Computed values

Y3Pd3Zn8 [Immm] / DFT-r2SCAN / plasma frequency: 4.05 eV / square root of the mean-square Fermi velocity: 5.17 ×10⁵ m/s / interconnect figure of merit ρλ: 16.5 ×10⁻¹⁶ Ω m² / ωp,min: 3.15 eV / ωp,max: 5.38 eV / ρ × λ (best axis): 9.65 ×10⁻¹⁶ Ω m²